compound, space group, method, V/N [Å^3/atom]
CrRh2, Cm, MACE-MPA-0 (machine-learned potential), 13.5